Computed values

| Formula | Space group | Case | Theory | DOS near E_F (about ±0.2 eV) [states/eV per atom] |
|---|---|---|---|---|
| Ti2TaVSi4 | Pmm2 | +1.5% biaxial (001) strain at constant perpendicular cell length | GGA-PBE | 0.533 |